According to DFT-r2SCAN, Mg3B6C [P6/m] has a total magnetic moment per atom of 0.00 μ_B/atom.